DFT results

| Formula | Space group | Method | Result |
|---|---|---|---|
| La2Ni16Al | R3m | r2SCAN | mean atoms-in-molecules (AIM) basin volume for La 19.0 Å³; mean atoms-in-molecules (AIM) basin volume for Ni 12.5 Å³; mean atoms-in-molecules (AIM) basin volume for Al 6.1 Å³ |
| rhombohedral BaP2TeO8 | R32 | r2SCAN | energy above the ground-state hull 79 meV per atom; atomization energy per atom 5.07 eV/atom; ρ_calc 4.56 g cm⁻³; energy of formation including the spin-orbit interaction -2.247 eV/atom |
| C10H13NOS | P-1 | r2SCAN+rVV10 | modulus of the nitrogen nuclear quadrupole coupling e²Qq/h 3.51 MHz; highest N NQR frequency 3.06 MHz; sulfur electric field gradient (V_zz) 20.1 ×10²¹ V/m²; asymmetry parameter of the electric field gradient at S 0.73; modulus of the sulfur nuclear quadrupole coupling e²Qq/h 33.6 MHz; highest S NQR frequency 18.2 MHz |
| Ca3LaZn8 | R3m | r2SCAN | mean atoms-in-molecules (AIM) basin volume for Ca 14.5 Å³; mean atoms-in-molecules (AIM) basin volume for La 24.2 Å³; mean atoms-in-molecules (AIM) basin volume for Zn 21.5 Å³ |